At the ωB97M-V/SMD//B3LYP-D4 level, the aq. reaction forming SnCl(OH)(CH₃)₂ plus Sn(OH)₃(CH₃) from HCl plus Sn(OH)(CH₃)₂(OSn(OH)₂(CH₃)) (undissociated molecules at 1 mol/L in pure water, no explicit solvent) (remark: checked against only a few measurements) shows a Gibbs free energy change for the reaction at 25 °C of -78.4 kJ/mol and an electronic reaction energy ΔE of -64.0 kJ/mol.
At the HSE06 on r2SCAN geometries level, a Zn atom (bonded to 5 O; 3.44 Å from the defect) at an O vacancy with one H 3.8 Å away (charge -1; as H on metal; the missing O was bonded to 3 In and 1 Zn; the metals nearest to the vacant site are Zn at 1.8 Å, In at 1.8 Å, In at 2.2 Å, Zn at 2.9 Å and In at 3.2 Å) in In-Zn-O in the amorphous phase (In:Zn at. ratio 2:1) (remark: such values missed their lab check; a learned potential made the glass; it may ionize in a larger cell; metals trap two of the electrons, and in HSE06 such forms are almost never as stable as charge +1) shows a nuclear quadrupole coupling constant C_Q of ⁶⁷Zn of 14.7 MHz.
According to r2SCAN, As on Si's site next to Ti on Si's site in 4H-SiC (P63mc) (in its lowest form at each charge) (remark: the pair may not be bound; not checked against measurements) has a (+/0) CTL above the VBM of 2.19 eV, a pressure coefficient of the (+1/0) transition level relative to the valence band maximum of 10 meV/GPa and a ∂(E_CBM − ε(+1/0))/∂P of -8 meV/GPa.
According to r2SCAN, SiGe:V (F-43m, [V] = 1.5×10²¹ cm⁻³, 6.25% of the Si sublattice) (ordered alloy, periodic array of neutral dopants, at the undoped r2SCAN lattice, no spin-orbit coupling) (remark: not checked against measurements) has a CBM-referenced L-valley energy of the dopant-free host of 0.421 eV.
According to r2SCAN, an O atom (bonded to 4 Ga; 3.50 Å from the defect) at an O vacancy (charge +2; the missing O was bonded to 3 Ga; nearest metals Ga at 2.4 Å, Ga at 2.5 Å, Ga at 2.7 Å, Ga at 3.1 Å and Ga at 3.7 Å) in Ga₂O₃ in the amorphous phase (remark: not checked against measurements; a learned potential made the glass; includes a lasting rearrangement of the glass; without the cell's charged background, about 0.2 eV higher per unit of positive charge; with the core hole its sign may differ) has an initial-state oxygen 1s core-electron binding energy minus its mean value in the film without defects of 0.71 eV and a change in the atom's initial-state O 1s binding energy on introducing the defect of 0.32 eV.
According to PBEsol, Cr at the Rh(111)/TiN(111) coincidence interface with Ti-terminated TiN (one solute atom per 1.00 nm², matched at 16:13 surface cells, rotated by 13.9°, TiN strained by -0.4% and -0.4%) (remark: the same calculation in r2SCAN missed its lab check; an idealized interface, with no sites tried inside the TiN; the conductor would break within itself first) has a Rice-Wang embrittlement energy per solute atom, signed negative for embrittlers and positive for cohesion enhancers, solute ending up on the TiN fracture surface of 1.82 eV.
At the r2SCAN+rVV10 level, Ta_3/ML-MoSe₂ (ML = monolayer) (lowest form found, unreacted with the surface) (remark: this method missed its lab check; rests on an intact structure that is metastable against reacting with the surface; the program warned about an electronic state) shows a binding energy of one atom to the rest of the adsorbed cluster, relative to an isolated adatom (positive if bound) of 4.23 eV.
According to RPBE//rev-vdW-DF2, the dissociation of adsorbed HCOOH into adsorbed COOH and H on CH₂CHCH₂-precovered Rh(211) (2.8 CH₂CHCH₂ per nm²) (1.07 nm² cell) (remark: the layer rearranges into a higher form than its reference, and a lower one may exist; any barrier to entering the layer is left out) has an apparent activation barrier, referenced to the gas-phase reactant of 0.79 eV.
According to binary-encounter-Bethe (BEB) theory on Hartree-Fock orbitals with an ωB97M-V threshold, gaseous RuBr3 (name: ruthenium tribromide) (remark: not checked against measurements) has a total electron-impact ionization cross section at 10 eV of 0.0462 Å², a total electron-impact ionization cross section at 12 eV of 0.423 Å² and a total electron-impact ionization cross section at 15 eV of 2.76 Å².
According to rev-vdW-DF2, the band of the bend of OH bonded to Ga and In (the lower in wavenumber of 2 such; one mode per cell) at the reacting site after the step O-SiH2(NHtBu)* + H2O → O-SiH2(OH)* + tBuNH2 (earlier: SiH2(NHtBu)2 binds at O-H and loses NHtBu as tBuNH2) on amorphous InGaZnO₄ slab bearing 6.9 OH per square nanometer of surface (1.2 nm² cell) (remark: such values missed their lab check in r2SCAN+rVV10; one small patch, and a learned potential made the glass; the product may have lower forms) has a harmonic vibrational wavenumber ν̃ of 460 cm⁻¹.
At the r2SCAN level, Ga migration by the vacancy mechanism in VN (P-6m2) (on N's site, paired with a vacancy of N) (remark: this method missed its lab check; a structure wasn't relaxed in its final electronic state; an upper bound) shows a Q at fixed vacancy concentration of 2.83 eV.
According to HISS, interstitial H near the interface of SiO2 on Si(110) (0.3 Å into the Si from interface 1, bonded to 1 Si at charge +1, bonded to 1 Si at charge -1) (remark: one site in one model; the same calculation in HSE06 missed its lab check) has an E(+1/-1) − E_V, with E_V of Si of 1.20 eV.
At the r2SCAN-D4//ωB97X-D3(BJ) level, the exchange reaction HfF₄(g) + Ga(CH₃)₃(g) → Hf(CH₃)F₃(g) + Ga(CH₃)₂F(g) (remark: not checked against measurements) shows an enthalpy change from reactants to products at 298 K of 81.7 kJ/mol.
At the HSE06 level, Si on Hf's site next to Si on Hf's site in HfO2 (Pca21) (charge -1, spin 1/2, about C1 symmetry, nucleus: O with 2 Si at 1.69 to 1.81 Å and 1 Hf at 2.53 Å, 1.69 Å from the atom with the most spin) (remark: this charge is never the stable one; the electron may be partly the host's own) shows a ¹⁷O Fermi contact term of -82.7 MHz, an anisotropic ¹⁷O hyperfine coupling constant b (A∥ = a + 2b) of -7.98 MHz, a Voronoi spin population of the atom of 0.054 electrons, a s-orbital spin population in the atom's PAW sphere of 0.009 electrons and a p-orbital spin population in the atom's PAW sphere of 0.034 electrons.
According to BEEF-vdW on rev-vdW-DF2 geometries, an ordered monolayer of the phosphonic acid C10H6F17O3P (R-PO(OH)2 → RPO3H* + ½ H2, R = 1H,1H,2H,2H-perfluorodecyl) on bare Pd(111) (remark: not checked against measurements; r2SCAN+rVV10's magnetism here may be an artefact; a small difference, which magnifies errors) has a differential reaction energy per molecule from 3.05 to 3.81 molecules/nm² (negative = favorable) of -0.8 eV.
At the r2SCAN on r2SCAN+rVV10 geometries level, a surface W atom (bonded to 10 W, and to As of the adsorbate; 0.1 Å above the adsorbate-free surface's top heavy atom) beside intact adsorbed AsH3 on pristine W(110) (coverage 0.88 per nm²) (remark: at best metastable, as a reacted form is lower) shows a ground-state Bader charge of W of 0.06 e and a W Bader charge (core-hole state, incl. hole charge) of -0.56 e.
According to HISS, indium vacancy near the interface of (110)-oriented In₀.₅Ga₀.₅As with Al₂O₃ (2.6 Å into the In0.5Ga0.5As from interface 2, the lower (110) face of In0.5Ga0.5As against Al2O3, at a site bonded to 4 As, Fermi level at the VBM of In0.5Ga0.5As, against tetragonal In) (remark: one site in one model; includes a wider rearrangement of the stack; the carrier is trapped on other atoms nearby; the defect moves or rebonds away from this site; not converged with the cell's size; an unsure charge correction; a hybrid's energy for a metal is a doubtful reference; not checked against measurements) has a defect formation energy in charge state -2 of 2.88 eV.
According to HSE06, germanium-site tungsten in argutite (GeO₂) (charge +1, 1 unpaired electron) has an interatomic separation r(W-O) for the 2 O atoms closest to W of 1.93 angstrom, a W–O stretching force constant for the 2 nearest O neighbors of 9.6 eV/Å², a 3rd to 6th shortest W–O interatomic distance of 1.94 angstrom and a spring constant for stretching between tungsten and the 3rd to 6th closest oxygen atoms of 13.0 eV/Å².
At the r2SCAN level, an interstitial oxygen atom in hexagonal Ti₃SiC₂ (P6₃/mmc) (another low site, O next to 3 Si and 2 Ti, 1.77 Å from the nearest ideal Si site) (remark: rough, from a coarse k-mesh) shows a relaxation volume of 4.5 Å3.
At the rev-vdW-DF2 level, Al(CH3CH(CH2)CH3)(EtCp) adsorbed on Al/Ru-terminated RuAl(110) (remark: an adsorbate's ring lies on the surface, and has nearly left its metal; some starts fell apart, so it may be short-lived) shows a d_min(Al–Ru), adsorbate Al to surface Ru of 2.52 angstrom, a shortest bond from adsorbate Al to surface Al of 2.60 angstrom, a d_min(C–Ru), adsorbate C to surface Ru of 2.23 angstrom, a d_min(C–Al), adsorbate C to surface Al of 2.27 angstrom, a longest Al–C bond in the adsorbed species of 2.23 angstrom and a max. C-C bond length (adsorbate) of 1.53 angstrom.
According to HSE06, tin-site zinc in rutile SnO₂ (net spin 1 μB at charge -1 and 0 μB at charge -2) has a total mass-weighted distortion ΔQ (-1/-2) of 3.22 amu^½ Å and a maximum atomic displacement between charge states -1 and -2 of 0.17 angstrom.
At the PBEsol at r2SCAN's lattice level, aluminum at a substitutional site paired with boron at a substitutional site in cubic diamond (C) (charge +1, nearly C3v symmetry) shows a mean B–C distance (defect B to 3 C neighbours) of 1.523 angstrom.
According to rev-vdW-DF2, a bilayer of H-WSTe (S-W-Te from the bottom) on H-WSTe (Te-W-S from the bottom) in AbA CbC stacking (sites lettered from the bottom, anions in capitals) (remark: not checked against measurements) has an interlayer C-mode frequency (rigid-layer approximation) of 15.7 cm⁻¹ and a rigid-layer breathing mode frequency of 24.9 cm⁻¹.
According to r2SCAN+rVV10, one H2 molecule in La₂Si₂O₇ glass (at one cell's lowest site, centred 2.59 Å from the nearest atom of the undisturbed glass, closest contact H to O 2.36 Å, at rest) (remark: a learned potential made the glass) has a largest harmonic wavenumber of the guest species with the host immobilized of 4280 cm⁻¹, a harmonic vibrational frequency of the guest's 2nd highest mode with the glass atoms frozen of 620 cm⁻¹, an ω_harm of the guest (3rd highest mode, fixed host) of 460 cm⁻¹, a rigid-host harmonic frequency ω of guest mode 4 (in descending order of frequency) of 410 cm⁻¹, a rigid-host harmonic frequency ω of guest mode 5 (in descending order of frequency) of 320 cm⁻¹ and a rigid-host harmonic frequency ω of guest mode 6 (in descending order of frequency) of 230 cm⁻¹.